DFT results

| crystal | case | functional | remark | result |
|---|---|---|---|---|
| chlorine-passivated silicon (001) surface with 2×1 periodicity | reaction GeCl2(g) + Cl* → GeCl3* (insertion in a surface bond) at a surface Ge atom next to Ge, 2.36 nm² cell | rev-vdW-DF2//r²SCAN+rVV10 | not checked against measurements | activation energy from the adsorbed state 0.64 eV; relative energy of the transition state (zero = separated reactants) 0.30 eV; reverse reaction barrier 0.67 eV; overall activation energy, largest rise from any state to a later one 0.64 eV |
| α-cristobalite SiO2(101) surface with 4.9 single silanols/nm² | etch step (*O)SiF3 + CH3F(g) → *OCH3 + SiF4(g) (CH3F breaking the last Si-O back bond; once the site has reacted with 2 HF), 1.63 nm² cell | HSE06-D3(BJ)//r²SCAN+rVV10 with a CCSD(T) cluster correction | r2SCAN+rVV10 missed its lab check on barriers; a higher saddle may lie on the way; the saddle covers only a later part of the step | activation energy from the adsorbed state 2.85 eV; transition state energy ETS referenced to the free reactants 2.51 eV |
| Si(100)-(2×1), with one OH and one H on each dimer, and every OH on the same side of the row | etch step (*Si)2(*SiH)Si(OH) + H2O(g) + H2O(g) → (*Si)2Si(OH)2 + *SiH2 + H2O(g) (H2O breaking the Si-Si dimer bond, with a second H2O as the proton's relay), 1.18 nm² cell | RPBE//r²SCAN+rVV10 | r2SCAN+rVV10 missed its lab check on barriers; a higher saddle may lie on the way | activation energy from the adsorbed state 2.04 eV; apparent activation barrier relative to the separated reactants 1.40 eV; reverse barrier height referenced to the adsorbed products 1.63 eV |
| β-Si3N4(0001) with 6.0 OH and 6.0 NH per nm² | reaction N-H* + MoOF4 → N-MoOF3* + HF, 1.50 nm² cell | rev-vdW-DF2//r²SCAN+rVV10 | r2SCAN+rVV10 missed its lab check on barriers; a lower path may exist; includes a surface proton's move; the slab has a lower form | activation barrier from the adsorbed state 2.32 eV |